[DFT-PBEsol] NiCuAl₂ (P4/mmm), Pt dopant on a Ni site, with 25% platinum: N(E) within ~0.4 eV of E_F = 0.254 states/eV per atom
[TPSS] rock-salt zirconium(III) nitride, neutral B interstitial defect, 32-site supercell: N(E) within ~0.4 eV of E_F = 0.288 states/eV per atom
[DFT-PBEsol] MnCoB₄ (Pmm2), Ga dopant on a Co site, 1 out of 4: N(E) within ~0.4 eV of E_F = 0.383 states/eV per atom
[LAK] VNbO₄ (Imm2): N(E) within ~0.4 eV of E_F = 0.067 states/eV per atom, spin polarisation in the vicinity of the Fermi level = 89.20 %, largest local spin magnetic moment μ_spin = 1.693 Bohr magnetons
[SCAN] Hf₂S₂SeTe (Pm): N(E) within ~0.4 eV of E_F = 0.110 states/eV per atom
[DFT-PBE] WTi₃O₈ (Cmmm), Bi dopant on a Ti site (site 1 of 2), 1 out of 6 (remark: doubtful): N(E) within ~0.4 eV of E_F = 0.345 states/eV per atom, spin polarisation in the vicinity of the Fermi level = 38.38 %, cell spin magnetic moment = 2.741 Bohr magnetons
[DFT-PBE] ordered Ga₀.₂₅Al₀.₇₅ (C2/m): N(E) within ~0.4 eV of E_F = 0.386 states/eV per atom
[PBE+D3] Ag₃Cu₃In₂ (Pmm2): N(E) within ~0.4 eV of E_F = 0.268 states/eV per atom